Simulation summary

formula	space group	method	remark	result
Al3Ir	#194	r2SCAN	not checked against measurements	area-normalised bulk conductance in the ballistic limit ([10-10] direction, 300 K) 0.234 ×10¹⁵ S/m²
tantalum carbide	#225	r2SCAN	not checked against measurements	area-normalised bulk conductance in the ballistic limit ([1-10] direction, 300 K) 1.07 ×10¹⁵ S/m²
Cu2Al3	#164	RPBE on rescaled r²SCAN geometries	not checked against measurements	area-normalised bulk conductance in the ballistic limit ([1-100] direction, 300 K) 0.618 ×10¹⁵ S/m²
ditantalum nitride	#164	PBEsol + non-self-consistent spin-orbit coupling on rescaled r²SCAN geometries	not checked against measurements	area-normalised bulk conductance in the ballistic limit ([0001] direction, 300 K) 0.859 ×10¹⁵ S/m²
Pt2Si	I4/mmm	RPBE on rescaled r²SCAN geometries	not checked against measurements	area-normalised bulk conductance in the ballistic limit ([1-10] direction, 300 K) 0.533 ×10¹⁵ S/m²
ditantalum silicide	#140	PBEsol on rescaled r²SCAN geometries	not checked against measurements	area-normalised bulk conductance in the ballistic limit ([010] direction, 300 K) 0.395 ×10¹⁵ S/m²
tantalum nitride	#225	PBEsol + non-self-consistent spin-orbit coupling on rescaled r²SCAN geometries	not checked against measurements	area-normalised bulk conductance in the ballistic limit ([1-21] direction, 300 K) 1.59 ×10¹⁵ S/m²
OsAl	#221	PBEsol + non-self-consistent spin-orbit coupling on rescaled r²SCAN geometries	not checked against measurements	area-normalised bulk conductance in the ballistic limit ([001] direction, 300 K) 1.21 ×10¹⁵ S/m²